At the a collision-limit estimate on CCSD(T)//PBE0-D3(BJ) level, the gas-phase reaction Co2(CO)8 → 2 Co(CO)4 (remark: not checked against measurements; a large T1 diagnostic; the dimer is a loose pair) shows a log10 of an upper bound on the high-pressure rate constant in s⁻¹ at 200 °C of 7.5, a log10 of an upper bound on the high-pressure rate constant in s⁻¹ at 300 °C of 9.9 and a log10 of an upper bound on the high-pressure rate constant in s⁻¹ at 400 °C of 11.5.

At the rev-vdW-DF2 level, CH2C(C)CCCH/Ru(10-15) shows a closest C(ads)–Ru(surf) contact of 2.02 Å, a longest carbon-carbon bond length in the adsorbate of 1.47 Å and an intra-adsorbate C–H bond length of 1.10 Å.

At the HSE06 on r2SCAN geometries level, a Ga atom (bonded to 4 O; 3.94 Å from the defect) at interstitial H (charge -1; as a hydroxyl; nearest metals Ga at 2.5 Å, Ga at 2.5 Å, Zn at 2.6 Å, Zn at 2.7 Å and Ga at 3.1 Å) in amorphous Ga-Zn oxide (Ga:Zn = 2:1) (remark: such values missed their lab check; a learned potential made the glass; metals trap two of the electrons, and in HSE06 such forms are almost never as stable as charge +1; includes a lasting rearrangement of the glass; the sign means little, as η is near 1) shows a NQCC C_Q for Ga-71 of 21.5 MHz.

According to PBEsol ΔSCF on r2SCAN+rVV10 geometries, an O atom (in a molecule with no bond to the surface; bonded to C; accepting 2 H bonds from O) of intact adsorbed benzaldehyde on (101) surface of α-cristobalite SiO2 with a single-silanol density of 4.9 nm⁻² (at a coverage of 0.61/nm²) (remark: its lab check passed, but had no case like this) has an O 1s core-level binding energy (CLBE, from the surface's pre-adsorption vacuum level, aligned to one measured peak) of 538.02 eV and an O 1s CLS relative to the substrate component of 0.08 eV.

At the r2SCAN+rVV10 level, the reaction P=O + H2O → P(OH)-OH of one molecule with one P=O bond in BPSG with an atomic ratio B:P:Si = 3:2:14 (modeled as Si28B6P4O75) (at one 1.45 Å bond picked as typical, with the attacked P bonded to O at 1.45, O at 1.57, O at 1.57 and O at 1.58 Å, and the double bond's O to P at 1.45 Å, the 1st of 2 such, at the transition state) (remark: the glass is a bond-switching model) shows an imaginary wavenumber ν̃‡ with the spectator glass atoms fixed of 1142 cm^-1, a distance from the attacked P to the double bond's O of 1.54 Å, a distance from the molecule-derived O to the attacked P site of 1.95 Å, an interatomic distance between the reacting molecule's O and the migrating H of 1.20 Å and a distance from the double bond's O to the transferred H of 1.23 Å.

According to HSE06 ΔSCF on r2SCAN geometries, an O atom (of a hydroxyl; neighbours Ga at 1.89 Å (which has 5 O), In at 2.08 Å (5 O); H at 1.013 Å; 1.01 Å from the defect) at interstitial H (charge +1; as a hydroxyl; nearest metals Ga at 2.5 Å, In at 2.6 Å, In at 2.7 Å, In at 2.9 Å and Ga at 2.9 Å) in amorphous InGaZnO4 (a-InGaZnO4) (remark: a learned potential made the glass; includes a lasting rearrangement of the glass; without the cell's charged background, about 0.2 eV higher per unit of positive charge) has an O 1s XPS binding energy shift vs. the mean over O atoms in the defect-free film of 1.01 eV.

According to ωB97X-D3(BJ), gaseous CH2tBu (name: neopentyl radical) has a vibrational zero-point energy of 3.956 eV.

According to HSE06//r2SCAN+rVV10, the reaction O(surface) + 2 HCl(g) → 2 Cl(surface) + H2O(g) on rearranged, initially bare m-HfO2(001) slab with O replaced at an areal density of 2.8 nm⁻² by 2 Cl per O (1.05 nm² surface cell) (remark: not checked against measurements; a rebuilt layer, which a real surface needn't reach) has a coverage-averaged reaction energy, 0 → this coverage of -1.64 eV and a coverage-averaged reaction energy, 0.9 nm⁻² → this coverage of -1.17 eV.

At the BEEF-vdW on rescaled rev-vdW-DF2 geometries level, Si-terminated tetragonal MoSi2(112) with one Mo atom 5.0 Å below the surface replaced by N (N displaced from the lattice site after relaxation) (remark: the same calculation in rev-vdW-DF2 missed its lab check on pure metals) shows a formation energy of substitutional N at the Mo site relative to NH3(g) − 3/2 H2(g) and Mo(s) of 5.22 eV.

According to HSE06-D3(BJ) on r2SCAN+rVV10 geometries, one H2 molecule on free-standing monolayer 1H-WSe2 with one Se vacancy in the upper face (remark: r2SCAN+rVV10 missed its lab check on the few such cases measured; one such state, which may not be the lowest) has an energy relative to the free gas (dissociated and chemisorbed) of -0.79 eV.

According to PBEsol, wz-ZnO with Ti and compensating vacancies on 4.17% and 4.17% of the cation lattice sites, respectively (σ = 0, monodomain, single SQS configuration, Zn44Ti2O48) (remark: not checked against measurements) has an elastic tensor component C11 of 174 GPa, an elastic tensor component C12 of 103 GPa, an elastic tensor component C13 of 91 GPa, an elastic tensor component C33 of 181 GPa and an elastic tensor component C44 of 33 GPa.

At the r2SCAN+rVV10//rev-vdW-DF2 level, dissociation of adsorbed cyclo[CH2CH2CH2CH2CH2] into cyclo[CH2CH2CH2CH2CH]* and H* on Ni(111) (remark: not checked against measurements) shows a reaction energy E_rxn, non-interacting separate adsorbates of 0.07 eV.